Simulation summary

RPBE gives La2Ru6InSi3 in Pmm2 a density of states within about 0.4 eV of the Fermi level of 0.813 states/eV per atom.